SrNi2Ge in P63/mmc, no. 194, Pd-on-Ni substitution (Pd_Ni), substitution level 1/16 | r²SCAN | substitution energy: -0.41 eV
HfZrAg in P4/nmm, no. 129, Pb-on-Ag substitution (Pb_Ag), substitution level 1/8 | r²SCAN | substitution energy: -0.14 eV